DFT results

| crystal | space group | functional | remark | B/G | longitudinal speed of sound [km/s] | transverse speed of sound [km/s] | average sound speed v_avg [km/s] | θ_D [K] | minimum lattice thermal conductivity κ_min [W/m·K] |
|---|---|---|---|---|---|---|---|---|---|
| lanthanum platinum zinc boride (La₂Pt₆ZnB) | R3̄m, No. 166 | DFT-r2SCAN | metallic, and in good metals electrons carry most of the heat | 2.80 | 4.03 | 1.98 | 2.23 | 251 | 0.64 |
| Ca-Mg-In compound Ca₅Mg₄In | P4/mmm, No. 123 | DFT-r2SCAN | metallic, and in good metals electrons carry most of the heat | 1.62 | 4.83 | 2.81 | 3.11 | 296 | 0.59 |
| AgTeO4 | P21/c | DFT-r2SCAN | - | 1.85 | 5.57 | 3.12 | 3.47 | 453 | 1.3 |
| Ca-Au-Zn-Ga compound Ca₂Au₃ZnGa₄ | P4̄m2, No. 115 | DFT-r2SCAN | metallic, and in good metals electrons carry most of the heat | 3.71 | 3.60 | 1.60 | 1.81 | 199 | 0.52 |